Calculated properties

[HSE06-D3(BJ)//r²SCAN+rVV10 with a CCSD(T) cluster correction] α-cristobalite SiO2(101) with 4.9 single silanols per nm², reaction O-GeH3* + NH3 → O-GeH2(NH2)* + H2 (co-reactant's ligand exchange; following O-H* + Ge2H6 → O-GeH3* + GeH4; the grafted Ge is bonded to one O of the surface; GeH3 = germyl), 1.63 nm² cell (remark: not checked against measurements): E_ads before reaction (negative = bound) = -0.63 eV, reaction energy with reactants and products at infinite separation = -0.32 eV, ΔE_rxn from separated reactants to products still adsorbed on the surface = -0.39 eV, gaseous product desorption energy = 0.07 eV